DFT results

1. Hf2SiZn (P21/m): DFT (r2SCAN) absorption cross section per unit volume of a small sphere in water from 400 to 700 nm 15 μm²/μm³, absorption cross section per unit volume of a small sphere in water from 700 to 1350 nm 7.5 μm²/μm³
2. CaPd3Pt2 (P6/mmm): DFT (r2SCAN) absorption cross section per unit volume of a small sphere in water from 400 to 700 nm 18 μm²/μm³, absorption cross section per unit volume of a small sphere in water from 700 to 1350 nm 4.0 μm²/μm³
3. Ga2GeSiSr3 (Imm2): DFT (r2SCAN) absorption cross section per unit volume of a small sphere in water from 400 to 700 nm 12 μm²/μm³, absorption cross section per unit volume of a small sphere in water from 700 to 1350 nm 4.4 μm²/μm³
4. Ag2CuZn6 (Cmmm): DFT (r2SCAN) absorption cross section per unit volume of a small sphere in water from 400 to 700 nm 13 μm²/μm³, absorption cross section per unit volume of a small sphere in water from 700 to 1350 nm 2.1 μm²/μm³
5. Ru2MnGe (P4/mmm): DFT (r2SCAN) absorption cross section per unit volume of a small sphere in water from 400 to 700 nm 9.7 μm²/μm³, absorption cross section per unit volume of a small sphere in water from 700 to 1350 nm 4.2 μm²/μm³
6. CoPd8 (I4/mmm): DFT (r2SCAN) absorption cross section per unit volume of a small sphere in water from 400 to 700 nm 14 μm²/μm³, absorption cross section per unit volume of a small sphere in water from 700 to 1350 nm 3.1 μm²/μm³
7. ordered Mg0.5Zn0.5Ga2 (Pmmm): DFT (r2SCAN) absorption cross section per unit volume of a small sphere in water from 400 to 700 nm 3.6 μm²/μm³, absorption cross section per unit volume of a small sphere in water from 700 to 1350 nm 1.2 μm²/μm³
8. Ga5Ni2Ti (I4/mmm): DFT (r2SCAN) absorption cross section per unit volume of a small sphere in water from 400 to 700 nm 11 μm²/μm³, absorption cross section per unit volume of a small sphere in water from 700 to 1350 nm 3.7 μm²/μm³